Relaxed structures from a DFT study of interstitial O near the interface of Hf0.5Zr0.5O2/SiO2 on Si(001)

They can include metastable forms and reference structures, such as a clean host or a free molecule. Learned potentials proposed many of the starting structures, and made any amorphous part.

A periodic cell (H4Hf17O131Si122Zr16, charge -2), relaxed in HSE06:
290
Lattice="10.8885 0 0 0 10.8885 0 1.0861 -0.355 38.0228" pbc="T T T"
O 3.036 8.286 0.005
O 2.875 2.723 0.22
Si 4.056 3.844 0.294
O 8.335 8.117 0.266
Si 9.488 9.259 0.271
Si 1.617 1.718 0.44
Si 2.035 7.053 0.364
Si 7.219 6.966 0.498
Si 4.133 9.404 0.458
Si 7.527 1.787 0.583
Si 9.195 3.565 0.639
Si 0.265 8.134 1.548
Si 8.506 0.01 1.726
Si 2.847 0.054 1.654
Si 5.692 2.775 1.672
Si 3.045 5.46 1.72
Si 8.318 5.379 1.815
Si 5.655 8.185 1.763
Si 0.118 2.749 1.875
Si 4.291 1.38 3.004
Si 9.801 6.789 3.006
Si 1.541 9.519 3.014
Si 1.578 4.156 3.078
Si 4.353 6.795 3.14
Si 7.054 9.567 3.061
Si 9.795 1.284 3.212
Si 6.938 4.098 3.176
Si 5.645 0.018 4.399
Si 2.939 2.739 4.393
Si 0.225 5.481 4.45
Si 2.924 8.18 4.399
Si 8.419 8.158 4.382
Si 8.359 2.699 4.453
Si 5.652 5.46 4.549
Si 0.267 10.824 4.509
Si 1.614 1.366 5.8
Si 6.99 1.357 5.798
Si 4.258 4.078 5.822
Si 9.742 4.084 5.786
Si 1.576 6.838 5.795
Si 7.067 6.83 5.816
Si 4.294 9.535 5.776
Si 9.743 9.489 5.814
Si 8.368 -0.01 7.129
Si 0.217 2.719 7.144
Si 2.957 0.01 7.171
Si 5.641 2.721 7.154
Si 8.398 5.44 7.175
Si 2.913 5.467 7.152
Si 0.213 8.149 7.179
Si 5.667 8.182 7.15
Si 4.315 1.371 8.54
Si 9.719 1.353 8.493
Si 1.562 4.107 8.504
Si 7.002 4.074 8.512
Si 4.297 6.806 8.509
Si 1.574 9.523 8.514
Si 7.029 9.541 8.517
Si 9.748 6.797 8.55
Si 11.059 -0.029 9.846
Si 2.95 2.775 9.85
Si 5.692 0.015 9.885
Si 8.345 2.696 9.869
Si 5.647 5.436 9.874
Si 11.095 5.429 9.9
Si 2.953 8.177 9.876
Si 8.368 8.169 9.886
Si 1.558 1.375 11.094
Si 9.679 4.071 11.215
Si 1.582 6.811 11.229
Si 6.987 6.811 11.23
Si 4.351 9.535 11.225
Si 7.02 1.348 11.308
Si 4.311 4.095 11.284
Si 9.703 9.527 11.278
Si 2.964 0.09 12.431
Si 11.051 2.641 12.459
Si 2.96 5.507 12.616
Si 8.33 5.454 12.583
Si 5.681 8.17 12.646
Si 11.102 8.16 12.588
Si 8.323 -0.055 12.712
Si 5.663 2.72 12.675
Si 1.52 4.039 13.725
Si 1.661 9.594 13.752
Si 9.723 6.802 13.941
Si 4.265 1.319 13.974
Si 9.769 1.306 13.953
Si 6.992 4.125 14.032
Si 4.253 6.908 14.057
Si 7 9.459 14.173
Si 2.594 2.528 15.112
Si 10.921 5.17 15.092
Si 0.547 0.154 15.185
Si 8.691 2.961 15.191
Si 3.274 8.759 15.221
Si 5.09 10.385 15.248
Si 5.826 5.751 15.352
Si 8.24 7.818 15.488
O 1.546 1.373 15.577
O 9.816 4.07 15.636
O 7.043 6.751 15.766
H 0.801 5.778 16.196
O 8.097 2.215 16.498
O 2.92 3.352 16.459
H 5.372 -0.091 16.65
O 11.228 10.226 16.582
O 5.067 5.404 16.741
O 2.492 8.618 16.672
O 8.941 8.052 16.943
Si 1.31 9.335 17.564
O 6.437 3.593 17.904
Si 7.803 2.729 18.019
Si 2.505 3.377 18.037
O 10.032 5.895 18.064
O 1.009 3.994 18.223
Si 5.26 4.664 18.175
Si 9.794 7.485 18.234
O 11.241 8.216 18.211
O 9.175 3.462 18.471
O 2.582 1.875 18.584
O 3.779 4.186 18.652
O 2.042 10.221 18.688
Si 10.422 4.483 18.805
O 7.371 1.475 18.895
O 5.843 5.613 19.331
Si 2.061 0.71 19.573
O 8.995 7.779 19.613
O 11.419 1.069 19.936
O 6.558 10.093 19.941
Si 7.463 0.535 20.204
O 9.051 0.195 20.323
O 10.521 4.67 20.371
O 2.945 0.622 20.898
Si 6.3 5.26 20.865
O 7.716 4.548 21.049
Si 10.28 0.934 21.053
Si 9.212 7.982 21.227
Hf 5.985 8.848 21.353
O 5.219 4.207 21.486
O 6.326 6.735 21.535
O 10.445 8.874 21.546
O 7.072 1.271 21.566
O 3.269 5.835 21.744
O 9.973 2.346 21.795
O 4.126 8.319 21.905
Zr 9.467 4.333 22.03
O 7.885 8.625 22.012
O 9.239 6.579 22.063
O 2.791 3.239 22.229
Si 3.858 4.434 22.294
O 1.549 7.702 22.275
O 10.736 0.197 22.421
Si 3.033 7.26 22.451
O 5.59 10.262 22.686
Hf 3.035 1.124 22.84
O 11.135 4.807 23.212
Zr 0.684 9.284 23.184
O 2.581 10.026 23.247
Zr 7.587 6.829 23.421
Hf 6.73 0.971 23.508
O 1.381 1.855 23.602
O 4.815 1.921 23.574
O 8.359 2.709 23.661
O 6.396 5.185 23.814
O 3.802 4.639 23.937
Hf 10.16 1.483 23.998
O 8.78 5.165 24.041
O 3.376 7.277 24.112
O 5.875 7.761 24.143
Hf 1.718 3.829 24.161
Zr 4.425 9.327 24.204
O 8.404 0.343 24.514
O 10.98 -0.209 24.845
Zr 10.449 6.146 24.777
O 11.503 7.925 24.768
O 8.77 7.607 24.855
Hf 5.01 6.034 25.035
O 3.534 0.421 25.119
Zr 7.453 3.877 25.06
O 5.97 10.357 25.117
O 10.93 3.034 25.292
O 6.611 1.939 25.429
O 1.387 5.533 25.46
Zr 4.524 2.314 25.641
O 2.637 3.05 25.861
O 5.513 4.151 26.008
Hf 2.169 7.374 26.101
O 3.718 8.841 26.103
O 6.772 6.301 26.339
Zr 7.349 -0.043 26.386
O 3.763 6.124 26.591
O 8.937 9.637 26.604
O 9.834 6.043 26.664
Hf 10.728 10.485 26.812
Hf 8.382 7.641 26.878
O 7.964 3.814 27.003
O 1.363 9.143 27.014
Zr 3.142 10.593 26.992
O 1.545 0.864 27.099
O 9.908 1.453 27.075
Hf 0.936 2.779 27.151
O 4.572 1.213 27.38
O 6.755 8.955 27.554
Zr 6.526 5.01 27.964
O 7.253 1.179 28.065
O 1.893 6.872 28.13
O 10.393 3.92 28.249
O 10.028 7.874 28.211
Hf 8.855 2.523 28.396
O 2.256 3.813 28.371
O 4.92 3.835 28.607
Zr 3.42 5.521 28.568
O 8.071 6.177 28.654
Hf 10.01 5.871 28.833
O 5.235 6.574 28.864
O 2.832 9.722 28.995
O 10.685 10.339 28.954
Zr 5.6 1.909 29.144
Zr 0.872 8.519 29.084
Hf 5.881 8.512 29.306
O 0.901 1.927 29.526
O 7.286 3.438 29.465
O 5.423 10.578 29.626
O 3.758 1.553 29.981
Hf 2.386 3.006 30.249
O 9.211 1.845 30.308
O 11.13 6.91 30.26
O 7.427 8.323 30.408
O 2.919 5.142 30.456
Zr 10.899 0.5 30.643
Hf 3.662 10.412 30.597
O 9.585 4.626 30.867
O 4.561 8.585 30.984
O 0.919 9.363 31.003
O 5.88 2.483 31.326
Zr 7.93 3.21 31.433
O 2.006 0.837 31.705
O 1.116 3.715 31.759
Si 7.747 8.458 31.973
O 3.551 3.405 32.14
Si 10.626 4.497 32.078
O 7.138 4.926 32.176
Hf 11.189 7.855 32.203
O 2.459 7.229 32.321
O 9.202 7.896 32.264
O 9.915 0.143 32.393
O 7.492 9.988 32.42
Zr 2.557 5.201 32.529
Si 4.865 2.606 32.58
O 7.848 1.743 32.77
O 11.261 5.817 32.751
O 6.575 7.608 32.806
O 3.273 9.847 32.816
Si 8.446 0.275 33.02
O 4.285 1.147 33.022
O 4.807 5.972 33.035
Hf 4.143 7.977 32.955
Si 2.788 0.473 33.085
O 9.87 3.58 33.22
Si 6.45 5.966 33.155
O 5.453 3.318 33.943
O 11.232 8.717 34.026
O 1.968 0.785 34.419
O 2.502 5.247 34.51
O 7.256 5.875 34.588
O 8.3 0.077 34.654
Si 10.05 3.439 34.851
O 3.516 7.664 34.882
O 11.567 2.887 35.248
O 8.868 2.504 35.409
O 9.676 4.9 35.435
O 9.338 7.453 35.383
Si 2.005 1.94 35.55
O 3.53 2.526 35.483
Si 5.15 2.798 35.455
Si 2.545 6.517 35.496
Si 10.828 8.144 35.45
O 6.253 1.595 35.633
Si 8.538 6.063 35.563
Si 7.861 1.255 35.652
O 1.044 7.039 35.861
O 5.465 3.79 36.728
O 10.835 9.224 36.715
O 1.915 1.238 37.022
O 2.966 5.932 36.976
O 7.892 6.016 37.067
O 8.173 0.788 37.171
H 10.78 3.643 37.346
H 5.869 9.628 37.278

A periodic cell (H4Hf17O131Si122Zr16, charge -1, net moment 1 μB), relaxed in HSE06:
290
Lattice="10.8885 0 0 0 10.8885 0 1.0861 -0.355 38.0228" pbc="T T T"
O 3.037 8.288 0.014
O 2.874 2.73 0.245
Si 4.054 3.848 0.281
Si 2.038 7.051 0.346
O 8.339 8.119 0.291
Si 9.489 9.261 0.258
Si 1.614 1.722 0.43
Si 4.136 9.408 0.444
Si 7.221 6.965 0.487
Si 7.53 1.791 0.565
Si 9.2 3.57 0.625
Si 0.269 8.135 1.554
Si 8.505 0.015 1.727
Si 2.851 0.057 1.653
Si 5.696 2.777 1.674
Si 3.045 5.462 1.726
Si 8.323 5.377 1.815
Si 5.657 8.189 1.76
Si 0.115 2.752 1.877
Si 4.292 1.383 2.997
Si 9.803 6.79 3
Si 1.545 9.523 3.009
Si 1.578 4.156 3.071
Si 4.354 6.801 3.134
Si 7.056 9.568 3.054
Si 9.794 1.288 3.21
Si 6.94 4.101 3.173
Si 5.648 0.022 4.402
Si 2.941 2.74 4.398
Si 2.925 8.185 4.405
Si 8.421 8.159 4.385
Si 8.36 2.702 4.46
Si 0.226 5.481 4.454
Si 0.267 10.826 4.511
Si 5.652 5.462 4.55
Si 1.614 1.367 5.799
Si 6.992 1.358 5.798
Si 4.26 4.08 5.821
Si 9.744 4.087 5.787
Si 1.578 6.838 5.793
Si 7.066 6.831 5.814
Si 4.297 9.54 5.774
Si 9.745 9.49 5.812
Si 8.37 -0.01 7.135
Si 2.958 0.012 7.176
Si 0.219 2.719 7.151
Si 5.642 2.723 7.16
Si 8.398 5.441 7.18
Si 2.915 5.468 7.158
Si 0.214 8.15 7.184
Si 5.669 8.184 7.155
Si 4.316 1.373 8.541
Si 9.72 1.355 8.495
Si 1.563 4.107 8.507
Si 7.003 4.075 8.514
Si 4.299 6.807 8.51
Si 1.576 9.524 8.514
Si 7.029 9.541 8.519
Si 9.747 6.799 8.551
Si 5.692 0.017 9.892
Si 11.059 -0.029 9.854
Si 8.345 2.696 9.879
Si 2.951 2.776 9.859
Si 5.649 5.437 9.883
Si 11.096 5.43 9.906
Si 2.953 8.179 9.882
Si 8.368 8.168 9.894
Si 1.56 1.374 11.098
Si 9.68 4.073 11.218
Si 1.583 6.812 11.229
Si 6.988 6.811 11.235
Si 4.353 9.534 11.226
Si 7.02 1.348 11.312
Si 4.312 4.095 11.289
Si 9.702 9.527 11.282
Si 2.965 0.089 12.443
Si 11.052 2.641 12.47
Si 2.96 5.508 12.623
Si 8.33 5.452 12.599
Si 11.102 8.157 12.595
Si 8.322 -0.057 12.72
Si 5.663 2.719 12.685
Si 5.682 8.171 12.656
Si 1.52 4.044 13.728
Si 1.662 9.589 13.754
Si 9.726 6.8 13.948
Si 4.267 1.318 13.982
Si 9.771 1.302 13.954
Si 6.991 4.122 14.041
Si 4.251 6.91 14.058
Si 7 9.46 14.181
Si 2.592 2.533 15.123
Si 10.926 5.17 15.111
Si 0.547 0.148 15.198
Si 8.693 2.953 15.208
Si 3.273 8.758 15.236
Si 5.093 10.389 15.263
Si 5.821 5.751 15.368
Si 8.243 7.817 15.503
O 1.544 1.373 15.565
O 9.819 4.064 15.63
O 7.045 6.749 15.757
H 0.81 5.776 16.211
O 8.101 2.2 16.504
O 2.914 3.358 16.461
O 11.233 10.218 16.586
H 5.38 -0.086 16.663
O 5.052 5.418 16.746
O 2.488 8.609 16.675
O 8.944 8.053 16.948
Si 1.312 9.328 17.58
O 6.442 3.609 17.865
Si 7.796 2.732 18.026
Si 2.501 3.376 18.047
O 10.03 5.89 18.054
O 1.006 3.996 18.221
Si 5.26 4.665 18.18
Si 9.793 7.477 18.247
O 11.24 8.21 18.215
O 9.174 3.462 18.463
O 2.575 1.868 18.573
O 3.782 4.178 18.652
O 2.052 10.218 18.687
Si 10.418 4.483 18.814
O 7.339 1.492 18.903
O 5.847 5.61 19.33
Si 2.066 0.707 19.579
O 8.987 7.771 19.614
O 11.423 1.056 19.936
O 6.554 10.093 19.936
Si 7.456 0.535 20.204
O 9.049 0.207 20.295
O 10.516 4.676 20.373
O 2.958 0.625 20.894
Si 6.302 5.261 20.87
Si 10.273 0.933 21.047
O 7.716 4.545 21.041
Si 9.209 7.981 21.231
Hf 5.982 8.851 21.356
O 5.218 4.206 21.483
O 6.328 6.737 21.532
O 10.448 8.873 21.529
O 7.077 1.265 21.569
O 3.269 5.834 21.74
O 9.973 2.349 21.781
O 4.123 8.316 21.894
Zr 9.458 4.327 22.041
O 7.885 8.63 22.012
O 9.236 6.579 22.065
O 2.792 3.237 22.225
Si 3.857 4.433 22.293
O 1.546 7.701 22.27
O 10.716 0.193 22.417
Si 3.031 7.259 22.446
O 5.582 10.266 22.683
Hf 3.037 1.124 22.843
O 11.132 4.805 23.209
Zr 0.68 9.283 23.178
O 2.576 10.026 23.24
Zr 7.585 6.833 23.424
Hf 6.727 0.969 23.511
O 1.377 1.852 23.593
O 4.815 1.925 23.574
O 8.364 2.716 23.655
O 6.394 5.186 23.81
O 3.8 4.639 23.934
Hf 10.158 1.481 23.996
O 8.777 5.167 24.041
O 3.374 7.278 24.107
O 5.872 7.765 24.139
Hf 1.716 3.828 24.156
Zr 4.421 9.329 24.203
O 8.403 0.347 24.516
O 10.98 -0.21 24.841
Zr 10.449 6.146 24.773
O 11.502 7.925 24.762
O 8.771 7.609 24.854
Hf 5.007 6.035 25.031
O 3.532 0.419 25.112
Zr 7.451 3.878 25.059
O 5.969 10.359 25.114
O 10.93 3.034 25.288
O 6.611 1.942 25.427
O 1.386 5.532 25.455
Zr 4.523 2.318 25.639
O 2.635 3.049 25.856
O 5.511 4.153 26.006
Hf 2.166 7.374 26.096
O 3.716 8.841 26.1
O 6.772 6.3 26.334
Zr 7.347 -0.044 26.385
O 3.761 6.125 26.588
O 8.935 9.637 26.603
O 9.833 6.042 26.662
Hf 10.726 10.485 26.807
Hf 8.381 7.641 26.876
O 7.963 3.814 27.002
O 1.36 9.142 27.01
Zr 3.14 10.594 26.986
O 1.543 0.865 27.097
O 9.907 1.454 27.072
Hf 0.934 2.779 27.145
O 4.57 1.213 27.377
O 6.753 8.952 27.55
Zr 6.524 5.011 27.961
O 7.251 1.177 28.064
O 1.887 6.869 28.126
O 10.392 3.918 28.248
O 10.027 7.874 28.208
Hf 8.853 2.522 28.392
O 2.255 3.812 28.368
O 4.917 3.833 28.605
Zr 3.417 5.521 28.56
O 8.071 6.176 28.651
Hf 10.009 5.87 28.825
O 5.233 6.573 28.861
O 2.83 9.718 28.989
O 10.684 10.339 28.951
Zr 5.598 1.907 29.138
Zr 0.871 8.52 29.076
Hf 5.881 8.51 29.3
O 0.9 1.925 29.528
O 7.283 3.436 29.465
O 5.418 10.572 29.621
O 3.758 1.55 29.983
Hf 2.386 3.004 30.243
O 9.207 1.842 30.309
O 11.127 6.91 30.259
O 7.427 8.323 30.406
O 2.916 5.144 30.454
Zr 10.897 0.498 30.638
Hf 3.657 10.408 30.589
O 9.582 4.621 30.869
O 4.558 8.581 30.982
O 0.923 9.362 30.999
O 5.882 2.476 31.327
Zr 7.929 3.206 31.426
O 2.008 0.834 31.707
O 1.117 3.714 31.758
Si 7.746 8.459 31.969
O 3.552 3.406 32.138
Si 10.627 4.496 32.074
O 7.14 4.922 32.179
Hf 11.187 7.852 32.188
O 2.457 7.23 32.323
O 9.2 7.9 32.27
O 9.916 0.14 32.394
O 7.488 9.989 32.42
Zr 2.556 5.202 32.516
Si 4.864 2.605 32.575
O 7.851 1.746 32.782
O 11.259 5.816 32.751
O 6.574 7.607 32.804
O 3.281 9.847 32.821
Hf 4.145 7.978 32.944
Si 8.446 0.274 33.015
O 4.285 1.155 33.04
O 4.807 5.971 33.036
Si 2.791 0.472 33.084
Si 6.449 5.967 33.149
O 9.875 3.577 33.222
O 5.453 3.322 33.94
O 11.24 8.711 34.024
O 1.97 0.783 34.421
O 2.496 5.241 34.509
O 7.256 5.877 34.588
O 8.303 0.072 34.655
Si 10.052 3.438 34.847
O 3.52 7.663 34.887
O 11.567 2.889 35.258
O 8.876 2.503 35.423
Si 5.15 2.797 35.443
O 9.677 4.897 35.441
O 9.343 7.452 35.396
Si 10.835 8.138 35.441
Si 2.005 1.942 35.541
O 3.532 2.526 35.5
Si 2.547 6.515 35.482
Si 7.862 1.256 35.639
O 6.255 1.599 35.64
Si 8.54 6.061 35.552
O 1.052 7.043 35.88
O 5.464 3.791 36.726
O 10.835 9.225 36.712
O 1.913 1.241 37.023
O 2.972 5.925 36.971
O 7.896 6.015 37.066
O 8.167 0.785 37.168
H 10.8 3.663 37.343
H 5.87 9.63 37.263

A periodic cell (H4Hf17O130Si122Zr16), relaxed in r2SCAN:
289
Lattice="10.8885 0 0 0 10.8885 0 1.0861 -0.355 38.0228" pbc="T T T"
O 2.864 2.739 0.136
O 8.329 8.12 0.196
Si 4.041 3.867 0.281
Si 9.471 9.277 0.276
Si 1.603 1.741 0.417
Si 2.027 7.07 0.371
Si 4.125 9.412 0.435
Si 7.212 6.976 0.49
Si 7.515 1.808 0.585
Si 9.19 3.582 0.61
Si 0.254 8.151 1.545
Si 2.836 0.065 1.626
Si 8.488 0.024 1.725
Si 5.677 2.792 1.66
Si 3.035 5.472 1.718
Si 5.646 8.197 1.748
Si 8.315 5.39 1.798
Si 0.111 2.767 1.857
Si 4.278 1.388 2.989
Si 9.793 6.797 3.002
Si 1.538 9.534 3.006
Si 1.569 4.162 3.075
Si 4.351 6.806 3.133
Si 7.042 9.573 3.058
Si 9.792 1.297 3.202
Si 6.934 4.109 3.166
Si 5.633 0.026 4.393
Si 2.932 2.742 4.389
Si 8.353 2.706 4.449
Si 0.218 5.489 4.448
Si 2.918 8.188 4.394
Si 8.411 8.164 4.38
Si 5.649 5.467 4.545
Si 0.261 10.834 4.504
Si 1.61 1.369 5.801
Si 6.985 1.36 5.793
Si 4.256 4.08 5.818
Si 9.737 4.088 5.786
Si 1.572 6.842 5.793
Si 7.062 6.833 5.817
Si 4.288 9.54 5.775
Si 9.739 9.493 5.81
Si 8.362 -0.01 7.128
Si 0.213 2.72 7.146
Si 2.952 0.011 7.175
Si 5.638 2.721 7.156
Si 8.394 5.442 7.178
Si 2.909 5.465 7.151
Si 0.208 8.151 7.18
Si 5.662 8.184 7.152
Si 9.717 1.349 8.494
Si 4.314 1.369 8.544
Si 1.561 4.104 8.509
Si 7.002 4.071 8.518
Si 4.293 6.801 8.509
Si 1.571 9.52 8.52
Si 7.025 9.54 8.521
Si 9.746 6.796 8.556
Si 5.687 0.009 9.895
Si 11.056 -0.031 9.854
Si 8.347 2.689 9.874
Si 2.948 2.769 9.859
Si 5.643 5.431 9.878
Si 11.095 5.424 9.909
Si 2.947 8.167 9.881
Si 8.366 8.168 9.892
Si 1.559 1.366 11.109
Si 9.687 4.056 11.225
Si 1.582 6.802 11.243
Si 6.985 6.806 11.232
Si 4.344 9.521 11.232
Si 7.023 1.341 11.314
Si 4.31 4.088 11.293
Si 9.702 9.523 11.289
Si 2.954 0.067 12.448
Si 11.062 2.632 12.486
Si 8.328 5.442 12.577
Si 2.96 5.492 12.635
Si 11.101 8.153 12.601
Si 8.325 -0.06 12.726
Si 5.663 2.708 12.681
Si 5.675 8.156 12.655
Si 1.535 4.024 13.765
Si 1.655 9.576 13.79
Si 9.719 6.782 13.937
Si 4.274 1.295 13.977
Si 9.776 1.292 13.98
Si 6.997 4.116 14.032
Si 4.254 6.889 14.079
Si 6.994 9.453 14.18
Si 2.616 2.491 15.13
Si 10.925 5.168 15.106
Si 0.549 0.139 15.23
Si 8.702 2.968 15.189
Si 3.279 8.737 15.25
Si 5.09 10.372 15.273
Si 5.831 5.728 15.366
Si 8.225 7.799 15.465
O 1.551 1.36 15.629
O 9.824 4.069 15.693
O 7.039 6.733 15.824
H 0.806 5.802 16.199
O 8.076 2.233 16.503
O 3.008 3.242 16.515
H 5.368 -0.093 16.676
O 2.503 8.586 16.718
O 11.252 10.236 16.66
O 5.077 5.338 16.762
O 8.959 8.058 16.916
Si 1.33 9.307 17.603
Si 7.824 2.715 18.024
O 6.443 3.554 18.037
O 10.034 5.876 18.049
Si 2.521 3.313 18.059
O 1.026 3.961 18.178
Si 5.244 4.624 18.198
Si 9.793 7.47 18.187
O 11.237 8.202 18.262
O 9.198 3.438 18.503
O 2.503 1.845 18.712
O 3.777 4.128 18.715
Si 10.453 4.461 18.739
O 2.084 10.152 18.769
O 7.483 1.432 18.907
O 5.787 5.61 19.364
O 8.934 7.716 19.566
Si 2.119 0.615 19.673
O 6.575 10.105 19.943
Si 7.498 0.533 20.225
O 0.62 0.846 20.236
O 10.598 4.642 20.328
O 9.057 0.12 20.463
Si 6.3 5.239 20.859
O 3.075 0.561 20.972
O 7.759 4.587 21.021
Si 9.24 7.979 21.137
Si 10.292 0.767 21.252
Hf 6.032 8.839 21.312
O 10.519 8.883 21.308
O 5.306 4.115 21.538
O 6.346 6.719 21.55
O 7.087 1.29 21.584
O 3.413 5.752 21.761
O 10.02 2.266 21.887
Zr 9.523 4.361 21.927
O 4.174 8.315 21.922
O 7.941 8.626 21.978
O 9.351 6.619 22.066
O 1.634 7.549 22.072
O 2.802 3.187 22.298
Si 3.94 4.337 22.342
Si 3.13 7.185 22.407
O 10.596 0.064 22.726
O 5.644 10.247 22.671
Hf 3.028 1.101 22.894
Zr 0.763 9.071 22.953
O 11.146 4.75 23.208
O 2.541 9.966 23.249
Zr 7.611 6.828 23.385
Hf 6.734 0.981 23.503
O 4.859 1.923 23.563
O 8.322 2.791 23.611
O 1.33 1.796 23.695
O 6.391 5.192 23.81
Hf 10.03 1.73 23.971
O 3.838 4.571 23.991
O 8.788 5.183 24.029
O 3.383 7.254 24.08
Hf 1.733 3.816 24.186
O 5.901 7.766 24.171
Zr 4.468 9.308 24.161
O 8.559 0.455 24.565
O 11.507 7.986 24.66
Zr 10.444 6.15 24.753
O 8.788 7.619 24.835
O 3.56 0.417 25.038
Hf 5.026 6.048 25.044
Zr 7.454 3.934 25.093
O 6.053 10.381 25.079
O 10.872 3.107 25.347
O 6.647 1.963 25.437
O 1.419 5.574 25.408
Zr 4.542 2.356 25.638
O 2.619 3.028 25.89
O 5.523 4.175 26.048
Hf 2.173 7.387 26.085
O 3.721 8.858 26.086
O 6.811 6.3 26.323
Zr 7.387 0.006 26.406
O 9.004 9.647 26.466
O 3.76 6.156 26.576
O 9.883 6.086 26.661
O 1.402 0.805 26.831
Hf 8.4 7.658 26.856
Zr 3.096 10.607 26.928
O 7.998 3.843 27.024
O 1.302 9.152 26.963
O 9.834 1.421 27.098
Hf 0.928 2.769 27.192
Hf 10.643 10.455 27.174
O 4.532 1.215 27.353
O 6.83 9.008 27.544
Zr 6.545 5.029 28.002
O 7.253 1.197 28.1
O 1.911 6.898 28.114
O 10.051 7.947 28.216
O 2.253 3.83 28.345
O 10.4 3.937 28.252
Hf 8.857 2.555 28.449
O 4.912 3.85 28.616
Zr 3.443 5.529 28.577
O 8.093 6.233 28.642
O 5.263 6.598 28.836
Hf 10.017 5.885 28.852
O 2.769 9.793 28.954
Zr 0.922 8.468 29.144
O 10.595 10.333 29.092
Zr 5.593 1.928 29.177
Hf 5.893 8.541 29.298
O 0.94 1.878 29.393
O 7.298 3.475 29.477
O 5.417 10.594 29.612
O 3.741 1.563 29.969
Hf 2.369 3.019 30.231
O 11.165 6.89 30.257
O 9.272 1.901 30.35
O 2.904 5.155 30.437
O 7.424 8.321 30.396
Hf 3.649 10.418 30.58
Zr 10.925 0.565 30.772
O 9.567 4.702 30.805
O 4.524 8.582 30.917
O 0.927 9.376 31.038
O 5.86 2.521 31.305
Zr 7.92 3.253 31.489
O 1.981 0.895 31.7
O 1.059 3.701 31.696
Si 10.593 4.526 32.032
Si 7.738 8.456 31.97
O 3.518 3.401 32.115
O 7.108 4.977 32.14
O 9.196 7.885 32.243
O 2.436 7.241 32.302
Hf 11.187 7.872 32.266
O 7.5 9.997 32.381
O 9.905 0.189 32.453
Si 4.849 2.627 32.576
Zr 2.542 5.202 32.551
O 11.245 5.819 32.743
O 7.791 1.738 32.756
O 6.539 7.633 32.791
O 3.245 9.865 32.755
O 4.289 1.147 32.977
O 4.769 5.983 33.006
Hf 4.114 7.99 32.962
Si 8.403 0.283 33.05
Si 2.785 0.495 33.081
O 9.783 3.603 33.138
Si 6.415 5.989 33.156
O 5.44 3.354 33.918
O 11.207 8.767 34.029
O 1.956 0.785 34.402
O 2.486 5.257 34.508
O 7.221 5.889 34.571
O 8.233 0.075 34.663
Si 10 3.453 34.8
O 3.476 7.675 34.846
O 11.528 2.899 35.139
O 8.812 2.519 35.336
O 9.302 7.483 35.333
O 3.492 2.574 35.406
Si 5.117 2.84 35.449
O 9.654 4.927 35.355
Si 1.971 1.971 35.523
Si 2.51 6.53 35.511
Si 10.787 8.176 35.462
O 6.204 1.616 35.608
Si 8.513 6.084 35.551
Si 7.81 1.274 35.661
O 11.887 7.043 35.81
O 5.441 3.841 36.698
O 10.822 9.255 36.705
O 1.878 1.286 36.989
O 2.933 5.946 36.97
O 7.885 6.014 37.048
O 8.153 0.816 37.16
H 10.757 3.639 37.298
H 5.865 9.633 37.252
O 4.122 7.931 37.977
